| Compound | Symmetry | Method | Calculated band gap Eg [eV] |
|---|---|---|---|
| LiMg4Cd2AlTe8 | #119 | hybrid DFT (HSE06) | 2.0 |